Q: What does PBEsol at r2SCAN's lattice give for Y on Al's site next to interstitial H in α-Al2O3 [R-3c] (charge +1, C1 symmetry, local vibrational mode: the 3rd highest of 3, a bend or wag of H across its bond to O) (remark: its lab check passed, but had no case like this; may lie within the host's longitudinal optical band)?
A: The harmonic frequency is 919 cm^-1.

Q: What does RPBE//rev-vdW-DF2 give for CHCHCHCHCH on the (111) surface of iridium (remark: the same calculation in rev-vdW-DF2 missed its lab check)?
A: The formation energy with CH4(g) and H2(g) as reference states is 5.81 eV.

Q: What does r2SCAN+rVV10//rev-vdW-DF2 give for the elementary step Mo(CO)4* + * → Mo(CO)3* + CO* on Si-terminated Mo3Si(110) (remark: the same calculation in rev-vdW-DF2 missed its lab check; no saddle, as the path falls straight to the products)?
A: The barrier along the proposed path, relative to the adsorbed reactant is 0.36 eV.

Task: estimate the scalar-relativistic Hartree-Fock result for a two-atom system of uncharged Sn and Lu in free space (lowest-lying state found, measured from the free-atom dissociation limit) (remark: not checked against measurements).
Answer: interaction energy at a separation of 0.9 Å 426.4 eV, interaction energy at a separation of 1 Å 271.1 eV, interaction energy at a separation of 1.1 Å 178.3 eV, interaction energy at a separation of 1.2 Å 119.5 eV, interaction energy at a separation of 1.3 Å 80.79 eV and interaction energy at a separation of 1.4 Å 54.80 eV

Task: estimate the PBEsol ΔSCF on r2SCAN+rVV10 geometries result for an N atom (in C8H23N4Zr; bonded to 2 C and Zr) of reacted Zr(NMe2)4 (split into C8H23N4Zr (on W) and H (on W)) on uncovered (110) face of tungsten (θ = 0.88 nm⁻²) (remark: its lab check passed, but had no case like this; other products may be lower; the hole is probably overscreened in this small cell; a charge-transfer final state, so the main line may lie higher).
Answer: N 1s XPS peak position on a Fermi-referenced binding-energy scale calibrated with one measured line 398.42 eV

Task: estimate the transition-state theory on r2SCAN+rVV10 result for the reaction Hf(NMe2)4 → C8H23HfN4* + H* (by C-H scission; Hf(NMe2)4 = tetrakis(dimethylamido)hafnium) at a full inhibitor layer of aniline (bound by aniline + OH* → C6H6N* + H2O; 3.8 per nm²) on amorphous-like RuO2 layer on Ru(0001) with 3.8 surface OH per nm² (modelling Ru's native oxide) (1.57 nm² supercell, gas pressure 10 Pa) (remark: not checked against measurements; an unconfirmed saddle; one patch of a glass that a learned potential made; with estimated vibrations).
Answer: base-10 logarithm of the Arrhenius A factor for reaction from the adsorbed precursor state in s⁻¹ at 250 °C 10.0

Q: What does transition-state theory on optB88-vdW//r2SCAN+rVV10 give for tetrakis(dimethylamido)hafnium adsorbed on a full inhibitor layer of hexafluoroacetylacetone (enol) (bound by Hhfac → C5HO2F6* + ½ H2; 2.7 per nm²), less one molecule per cell, on clean (111) facet of Cu (simulation cell cross-section 1.48 nm²) (remark: not checked against measurements; the inhibitors move aside, over an unknown barrier; with estimated vibrations)?
A: The Ea(molecular desorption, 250 °C) in the Arrhenius rate law is 1.20 eV, the log10(k_des/s⁻¹) for molecular desorption at 150 °C is 4.8, the log10(k_des/s⁻¹) for molecular desorption at 250 °C is 7.5 and the log10(k_des/s⁻¹) for molecular desorption at 350 °C is 9.4.

Q: What does r2SCAN give for Ni_Ga in hexagonal GaN (lowest-energy structure taken separately for each charge) (remark: not checked against measurements)?
A: The minimum principal component of the elastic dipole tensor, charge state -1, Fermi level at the valence band maximum (positive for expansion) is -0.3 eV, the middle eigenvalue of the elastic dipole tensor, charge state -1, EF at the valence band maximum (positive for lattice expansion) is 1.7 eV and the largest elastic dipole eigenvalue at charge -1, Fermi energy at the valence-band maximum (positive if the lattice expands) is 2.7 eV.

Task: estimate the rev-vdW-DF2 result for BH2I(ads) → BHI(ads) + H(ads) on the Mo(111) surface (remark: this method missed its lab check; the path may rise further; only an estimate, as no saddle converged; a reactant or product has no intact minimum; further bonds break past the saddle).
Answer: energy of the activated complex relative to the reactant in the gas phase -0.60 eV

Q: What does PBE0-D3(BJ)//ωB97X-D3(BJ) give for the gas-phase ion-pair formation e⁻ + Si(tBu)F2 → SiF2⁻ + tBu⁺ + e⁻ (remark: not checked against measurements)?
A: The minimum energy thermochemically required for the reaction at 0 K is 7.76 eV.

Q: What does PBEsol ΔSCF on r2SCAN+rVV10 geometries give for a Cl atom (in ClTi; bonded to Ti) of the adsorbed product of the step TiCl2* → TiCl* + Cl* (earlier: TiCl4 dissociates at its bond to Cl, then the fragment gives Cl to the face) on bare Ru(0001) (coverage 0.99 per nm²) (remark: not checked against measurements; the product may have lower forms; a charge-transfer final state, so the main line may lie higher)?
A: The Cl 2p3/2 binding energy shift relative to Cl bonded to Ti in gas-phase TiCl4 (work function of the adsorbate-free surface added) is -2.90 eV.

Q: What does PBE0-D3(BJ) on r2SCAN+rVV10 geometries give for the reaction Ta-O + HF → Ta-F + H-O of one molecule with one Ta-O bond in amorphous Ta2O5 network (lowest identified by screening such bonds) (remark: barely checked against measurements; a learned potential made the glass; probably about 0.2 eV too low, to judge by coupled cluster on molecules; the search is unsure in glasses with a metal; the molecule may have easier ways to react; the attacked bond doesn't fully break)?
A: The relative TS energy ΔETS (w.r.t. the gas-phase reactant and guest-free glass) is -0.18 eV.